orthorhombic BeGeN2 (Pmc2_1, no. 26) / r2SCAN meta-GGA / net magnetization 0.00 μ_B/atom
rhombohedral barium monoferrite (R-3m, no. 166) / r2SCAN meta-GGA / net magnetization 0.00 μ_B/atom
tetragonal Lu2CuO4 (I4/mmm, no. 139) / HSE06 hybrid DFT / net magnetization 0.00 μ_B/atom
tetragonal Th2Sc (I4/mmm, no. 139) / r2SCAN meta-GGA / net magnetization 0.00 μ_B/atom
orthorhombic FeIrGa (Pnma, no. 62) / r2SCAN+rVV10 / net magnetization 1.10 μ_B/atom
hexagonal BaCu (P6_3/mmc, no. 194) / r2SCAN meta-GGA / net magnetization 0.00 μ_B/atom
orthorhombic Zr3Nb2Sn2Si (Ima2, no. 46) / r2SCAN meta-GGA / net magnetization 0.00 μ_B/atom
trigonal ordered Be3As0.5P1.5 (P-3m1, no. 164) / r2SCAN meta-GGA / net magnetization 0.00 μ_B/atom
monoclinic LiBaBiIrO6 (Cm, no. 8) / HSE06 hybrid DFT (remark: the magnetic order is undecided) / net magnetization 0.00 μ_B/atom
Fe4GeSi (P3m1) / r2SCAN meta-GGA / net magnetization 1.47 μ_B/atom
orthorhombic LaBiZnO4 (P2_12_12_1, no. 19) / r2SCAN+rVV10 / net magnetization 0.00 μ_B/atom
orthorhombic LaSc2N3 (Immm, no. 71) / r2SCAN meta-GGA / net magnetization 0.00 μ_B/atom